Simulation summary

formula; space group; case; method; remark; ΔE_rxn per atom removed (overall reaction) [eV]
(110)-oriented ZnF2 surface; -; reaction Zn* + 2 F* + 2 HCOOH(g) → Zn vacancy + Zn(HCOO)2(g) + 2 HF(g) at a top Zn atom (originally bonded to 5 F), 1.65 nm² cell; RPBE//r²SCAN+rVV10; r2SCAN+rVV10 missed its lab check on which materials etch; 1.66
amorphous HfO2 with 6.7 F per nm²; -; reaction Hf* + 4 F* + 2 CH3OH(g) → Hf vacancy + HfF2(OCH3)2(g) + 2 HF(g) at a top Hf atom (originally bonded to 5 F and 1 O), 1.19 nm² cell; RPBE//r²SCAN+rVV10; "r2SCAN+rVV10 missed its lab check on which materials etch; one patch of a glass that a learned potential made; the surface is metastable, as it has a lower form"; 2.43
HfF4 (bulk); C2/c; etch reaction HfF4(s) + 4 Hacac(g) → Hf(acac)4(g) + 4 HF(g); r²SCAN+rVV10; -; 2.68
amorphous HfF4; -; reaction Hf* + 4 F* + HCl(g) → Hf vacancy + HfF3Cl(g) + HF(g) at a top Hf atom (originally bonded to 6 F), 1.39 nm² cell; rev-vdW-DF2//r²SCAN+rVV10; "r2SCAN+rVV10 missed its lab check on which materials etch; one site of one small amorphous model"; 2.43